A (010)-oriented surface of CdMg3O4 (Pmn2_1, #31) (terminated by MgCdO over O) was studied in r2SCAN meta-GGA, where its Δz of surface Mg (positive away from the slab center) equals -0.25 Å, its Δz of surface Cd (positive away from the slab center) equals -0.20 Å and its Δz of surface O (positive away from the slab center) equals -0.10 Å.
A (111)-oriented surface of VMg2N3 (C2/c, #15) (terminated by N over Mg2VN2) was studied in r2SCAN meta-GGA, where its Δz of surface N (positive away from the slab center) equals 0.03 Å.
Within r2SCAN meta-GGA, a (100)-oriented surface of CdCu2Gd2 (P4/mbm, #127) (terminated by half a plane of Cd over Cu) is found to have a Δz of surface Cd (positive away from the slab center) of -0.30 Å.
The (110) surface of MgV2O6 (C2/c) (ending in O (out of VO) over V (out of VO) and O) was studied in r2SCAN meta-GGA, where its Δz of surface O (positive away from the slab center) equals -0.06 Å.
Within r2SCAN+U, a (010)-oriented surface of MoSnF5 (C2/c, #15) (terminated by Sn over 2 F, F, 2 F and 2 Mo) is found to have a Δz of surface Sn (positive away from the slab center) of -0.60 Å.
A (10-10)-oriented surface of In2Cs3Br9 (P6_3/mmc, #194) (terminated by half a plane of Cs over Br) was studied in r2SCAN+rVV10, where its Δz of surface Cs (positive away from the slab center) equals -0.25 Å.
A (001)-oriented surface of Ga2PdDy (Cmcm, #63) (terminated by Ga over DyPd) was studied in r2SCAN meta-GGA, where its Δz of surface Ga (positive away from the slab center) equals -0.25 Å.
A (001)-oriented surface of Rh2KP2 (I4/mmm, #139) (terminated by half a plane of K over P) was studied in r2SCAN meta-GGA, where its Δz of surface K (positive away from the slab center) equals -0.34 Å.